DFT results

RuV₃Zr₂ [P6₃/mmc], (202̄1)-oriented surface by r2SCAN -> surface energy 2.43 J/m²
La₃MgN [Pm3̄m], (111)-oriented surface by r2SCAN (remark: perhaps lowered by a distortion) -> surface energy 0.91 J/m²
HfNaO₆SbSr [F4̄3m], (311)-oriented surface by r2SCAN -> surface energy 1.62 J/m²
InS₆Sc₃ [C2/c], (100)-oriented surface by r2SCAN -> surface energy 0.53 J/m²
Nb₃SSe₃ [P6₃/m], (101̄0)-oriented surface by r²SCAN+rVV10 -> surface energy 0.86 J/m²
GaHgInS₄ [I4̄], (211)-oriented surface by r²SCAN+rVV10 (remark: perhaps lowered by a distortion) -> surface energy 0.57 J/m²
P₃Sr [C2/m], (011)-oriented surface by r2SCAN -> surface energy 0.64 J/m²
ordered PbZr₀.₅Ti₀.₅O₃ [P4mm], (001)-oriented surface by r²SCAN+rVV10 -> surface energy 0.97 J/m²
BaMn2O4 [Pbcm], (110) surface by r²SCAN+rVV10 -> surface energy 0.83 J/m²
Al₃NZr₅ [P6₃/mcm], (101̄2)-oriented surface by r2SCAN -> surface energy 1.86 J/m²
In₁₅LaSb₁₆ [Cm], (010)-oriented surface by r²SCAN+rVV10 -> surface energy 0.48 J/m²
CaGe₃Rh₄Sc₂ [P4̄m2], (112)-oriented surface by r2SCAN -> surface energy 0.55 J/m²
Ni₂SiY [Pnma], (101)-oriented surface, no spin by r2SCAN -> surface energy 1.52 J/m²
Ba17HgCr12S36 [P1], (10-1) surface by r2SCAN (remark: may be polar) -> surface energy 0.62 J/m²
cubic antiperovskite Ca₃OSn, (110)-oriented surface by r²SCAN+rVV10 (remark: may be polar) -> surface energy 1.54 J/m²
Ta5Ni [C2/m], (101) surface, no spin by r2SCAN -> surface energy 2.51 J/m²